Computed values

Crystal  Symmetry  Theory  Result
LaGdTi2O7  P2_1  r2SCAN+U  volumetric mass density 6.15 g/cm^3; E_hull (compound itself excluded from the hull) -3 meV atom⁻¹
Th2SnN2  I4/mmm  r2SCAN+rVV10  volumetric mass density 8.83 g/cm^3; E_hull (compound itself excluded from the hull) 12 meV atom⁻¹; cohesion energy 6.72 eV/atom; D(EF) 0.60 per eV per atom